## Pd2AgZn (P4/mmm, No. 123), keeping the Au2AgZn lattice
r²SCAN results
mean nearest-neighbor separation: 2.728 Å
mean bond length between the Pd site and its 13 nearest neighbours: 2.898 Å